Computed values

KAuS (Cmcm), (100) surface, 12.5 Å film
functional: HSE06@PBE
ionization potential (IP): 5.13 eV

MgSnCTe, thin film exposing the (11-20) face, around 8 Å in thickness, indices relative to the ordered structure's axes, outermost Te exchanged for S
functional: PBE
ionization potential (IP): 4.45 eV

AlTaN2O (0 1 0) (Cc, No. 9), 9.2 Å thick
functional: r²SCAN
ionization potential (IP): 5.25 eV

GdScO3 (Pnma), (100) surface, 8.7 Å film
functional: PBE
ionization potential (IP): 5.72 eV

LiF (0 0 1), 13.7 Å thick
functional: LDA
ionization potential (IP): 8.04 eV
expt.: LiF (Fm-3m): ionisation energy 12 eV (photoemission threshold, Eg + Ea)

Ga3P2As (0 1 0) (Imm2, No. 44), 5.8 Å thick
functional: LDA
ionization potential (IP): 5.21 eV

ZrSiO4, thin film exposing the (110) face, thickness ~9 Å, S replacing the outermost O atoms
functional: HSE06@PBE
ionization potential (IP): 7.07 eV

rhombohedral Bi2Se3 (R-3m), sheet, 1 layer
functional: HSE06
ionization potential (IP): 6.37 eV

LaSbO4 (0 0 1) (Pbcn, No. 60), 7.7 Å thick
functional: PBE0@PBE
ionization potential (IP): 7.97 eV

MgZn2Te3 (11-20) (P3m1, No. 156), 8.9 Å thick
functional: PBEsol
ionization potential (IP): 5.47 eV

Pb4SnS2Se3 (11-20) (R-3m, No. 166), 8.6 Å thick
functional: PBE
ionization potential (IP): 4.47 eV

GeSi5 (11-20) (P3m1, No. 156), 7.8 Å thick hydrogen-passivated film
functional: AM05
ionization potential (IP): 4.62 eV

Al2NP (11-20) (P3m1, No. 156), 7.0 Å thick
functional: LDA
ionization potential (IP): 5.40 eV

BiSbBr6 (R3, No. 146), two-dimensional crystal, 3 monolayers
functional: optB88-vdW
ionization potential (IP): 7.14 eV

CsTlClI (1 1 0) (P4mm, No. 99), 14.1 Å thick
functional: PBEsol
ionization potential (IP): 4.96 eV

Al2BN3, two-dimensional crystal
functional: PBE+D4
ionization potential (IP): 5.30 eV